Calculated properties

The (100) surface plane of Ba₂Sb (I4/mmm, tetragonal) was studied in r²SCAN+rVV10, where its surface energy σ equals 0.55 J/m^2. Within r2SCAN meta-GGA, the (101̄0) surface plane of hexagonal GaInO₃ is found to have a surface energy σ of 1.16 J/m^2. Within r2SCAN meta-GGA, the (001) surface plane of Zn₄CuNi₃ (P4/mmm, tetragonal) (spin polarisation off) is found to have a surface energy σ of 1.44 J/m^2. Within r2SCAN meta-GGA, the (010) surface plane of InNiLaH₂ (Amm2, orthorhombic) (spin polarisation off) is found to have a surface energy σ of 0.90 J/m^2. The (012) surface plane of RhPd₂Te₃ (Pnma, orthorhombic) was studied in r2SCAN meta-GGA (remark: perhaps lowered by a distortion), where its surface energy σ equals 0.51 J/m^2. Within r2SCAN meta-GGA, the (110) surface plane of WTaSi₄ (P4/mmm, tetragonal) is found to have a surface energy σ of 2.40 J/m^2. Within r2SCAN meta-GGA, the (110) surface plane of Zn₃P₂S₈ (P4̄n2, tetragonal) (remark: may be polar) is found to have a surface energy σ of 0.43 J/m^2. Within r²SCAN+rVV10, the (001) surface plane of Ni₃Th (Pmma, orthorhombic) (spin polarisation off) is found to have a surface energy σ of 1.67 J/m^2. The (100) surface plane of ScY₃Sb₄ (Pm3̄m, cubic) was studied in r²SCAN+rVV10, where its surface energy σ equals 0.73 J/m^2. The (112̄1) surface plane of Re₂W₃Ta₂Sc₂ (P3̄m1, trigonal) was studied in r²SCAN+rVV10, where its surface energy σ equals 3.20 J/m^2. The (101̄1) surface plane of IrRu (P6̄m2, hexagonal) was studied in r2SCAN meta-GGA, where its surface energy σ equals 2.93 J/m^2. Within r²SCAN+rVV10, the (110) surface plane of Sn₇Mg₂Te₁₀ (P4/mmm, tetragonal) (remark: perhaps lowered by a distortion) is found to have a surface energy σ of 0.32 J/m^2. Within r2SCAN meta-GGA, the (100) surface plane of La₃P₂N (Pnma, orthorhombic) is found to have a surface energy σ of 0.83 J/m^2. The (100) surface plane of ScYBaTe₄ (Pnma, orthorhombic) was studied in r2SCAN meta-GGA, where its surface energy σ equals 0.40 J/m^2. The (001) surface plane of SnSr₃S (Pnma, orthorhombic) was studied in r²SCAN+rVV10, where its surface energy σ equals 0.65 J/m^2. Within r2SCAN meta-GGA, the (0001) surface of Y2Pd6B (R-3m) is found to have a surface energy σ of 1.36 J/m^2. Within r²SCAN+D4, the (201̄) surface plane of GaTeI (P2₁/c, monoclinic) is found to have a surface energy σ of 0.18 J/m^2. The (103) surface of SnGe2 (I41/amd) was studied in r2SCAN meta-GGA, where its surface energy σ equals 0.92 J/m^2. The (101) surface plane of HfCdMgS₄ (Imma, orthorhombic) was studied in r²SCAN+rVV10, where its surface energy σ equals 0.67 J/m^2. The (001) surface plane of Zr₇Na₂N₁₀ (C2/m, monoclinic) was studied in r2SCAN meta-GGA, where its surface energy σ equals 1.03 J/m^2. The (011) surface plane of AlIr₃FeLi (Amm2, orthorhombic) was studied in r2SCAN meta-GGA, where its surface energy σ equals 2.39 J/m^2. Within r2SCAN meta-GGA, the (001) surface plane of SrBaSiO₄ (P2₁/c, monoclinic) is found to have a surface energy σ of 0.80 J/m^2. The (110) surface plane of Th₃CeC₄ (P4/mmm, tetragonal) was studied in r²SCAN+rVV10, where its surface energy σ equals 1.02 J/m^2. Within r²SCAN+rVV10, the (110) surface plane of BiRhLi₂ (F4̄3m, cubic) is found to have a surface energy σ of 0.91 J/m^2.